Simulation summary

When cubic perovskite MoSrO$_3$ is calculated with r2SCAN, the bulk modulus is 201 GPa.
When monoclinic Ta$_5$Zr$_3$N$_6$ (space group C2/m) (lattice fixed to that of Ta$_5$Nb$_3$N$_6$) is calculated with r2SCAN, the bulk modulus is 350 GPa.
When HfZrAsP (space group P-6m2) is calculated with PBEsol, the bulk modulus is 143 GPa.
When orthorhombic HfNa$_2$F$_6$ (space group Immm) is calculated with SevenNet-l3i5 (machine-learned potential), the bulk modulus is 49 GPa.
When orthorhombic Ni$_5$PdFe$_3$Mn (space group Pmm2) is calculated with MACE-MPA-0 (machine-learned potential), the bulk modulus is 166 GPa.
When tetragonal Al$_4$AuCuY$_6$ (space group I4/mmm) (lattice fixed to that of Sc$_6$CuAuAl$_4$) is calculated with PBEsol, the bulk modulus is 140 GPa.
We ran r2SCAN+D3(BJ) on C6H5IN2 (space group P-1) and found that its bulk modulus is 7 GPa.
When LiIrSe2 (space group P-3m1) (at 4 GPa) is calculated with r2SCAN, the bulk modulus is 88 GPa.
When orthorhombic Pt$_5$Co (space group Cmmm) is calculated with PET-OMat-S (machine-learned potential), the bulk modulus is 219 GPa.
When rhombohedral Y$_2$MgTe$_4$ (space group R$\bar{3}$m) is calculated with PET-MAD-S 1.6+D3(BJ) (machine-learned potential), the bulk modulus is 28 GPa.
We ran PET-OMat-S (machine-learned potential) on monoclinic AgCo$_4$Ni$_3$ (space group Cm) and found that its bulk modulus is 172 GPa.
When tetragonal AlInB$_2$N$_4$ (space group I$\bar{4}$2m) is calculated with MACE-MPA-0 (machine-learned potential), the bulk modulus is 225 GPa.
When trigonal PtCo (space group P$\bar{3}$m1) is calculated with PET-OMat-S (machine-learned potential), the bulk modulus is 212 GPa.
As measured, BaN6 (P21/m) has a bulk modulus of 42 GPa. When monoclinic BaN$_6$ (space group P2$_1$/m) is calculated with PBEsol, the bulk modulus is 39 GPa.
When Yb2PdPtSb2 (space group P-4m2) is calculated with SevenNet-l3i5 (machine-learned potential), the bulk modulus is 75 GPa.
When hexagonal Pd$_3$Co (space group P6$_3$/mmc) is calculated with r2SCAN, the bulk modulus is 178 GPa.
We ran PET-OMat-S (machine-learned potential) on trigonal VTaSi$_3$C$_5$ (space group P3m1) and found that its bulk modulus is 196 GPa.
When AuCu4Ni2 (space group P-1) is calculated with EAM (force field), the bulk modulus is 103 GPa.
When triclinic RhIr$_2$Se$_8$ (space group P$\bar{1}$) is calculated with PET-OMAD-S (machine-learned potential), the bulk modulus is 83 GPa.
When monoclinic ZnAgCu$_3$ (space group C2/c) is calculated with PBEsol, the bulk modulus is 144 GPa.
We ran PET-MAD-S 1.6 (machine-learned potential) on monoclinic Sn$_3$Ge$_5$Te$_8$ (space group Cm) and found that its bulk modulus is 27 GPa.
When cubic SnZr$_5$N$_8$ (space group F$\bar{4}$3m) is calculated with PET-OMAD-S (machine-learned potential), the bulk modulus is 199 GPa.
When monoclinic Zr$_2$S$_3$Se (space group C2/m) is calculated with PET-MAD-S 1.6+D3(BJ) (machine-learned potential), the bulk modulus is 35 GPa.
When hexagonal GaMo$_4$SiC$_2$ (space group P$\bar{6}$m2) is calculated with PET-MAD-S 1.6 (machine-learned potential), the bulk modulus is 190 GPa.
We ran r2SCAN+D3(BJ) on monoclinic C$_5$H$_4$Cl$_2$OS$_2$ (space group C2/c) and found that its bulk modulus is 12 GPa.
When tetragonal Ag$_2$MgSiSe$_4$ (space group I$\bar{4}$2m) is calculated with PBEsol, the bulk modulus is 57 GPa.
We ran LDA on TiAgAl (space group P63/mmc) and found that its bulk modulus is 135 GPa.
When tetragonal SnMo$_6$Si (space group P4/mmm) is calculated with PBEsol, the bulk modulus is 240 GPa.
We ran MACE-MPA-0 (machine-learned potential) on Ti3Ru2Pt (space group P4/mmm) and found that its bulk modulus is 190 GPa.
We ran Hartree-Fock on orthorhombic MnRbFrF$_5$ (space group Pmmm) and found that its bulk modulus is 20 GPa.
We ran r2SCAN on orthorhombic AlPd$_5$ (space group Pmmn) and found that its bulk modulus is 183 GPa.
We ran EAM (force field) on monoclinic NiTa$_5$ (space group C2/m) and found that its bulk modulus is 160 GPa.